Calculated properties

At the DFT (PBEsol) level, a neutral vacant O site (next to 2 Nb, 4 O and 2 Y) in YNbO4 [P21] (24-atom cell) shows a theoretical max. energy gap near EF of 2.465 eV and a theoretical E_gap (HOMO-LUMO) of 0.138 eV. In the lab, undoped YNbO4 (C2/c) shows a band gap of 4.1 eV.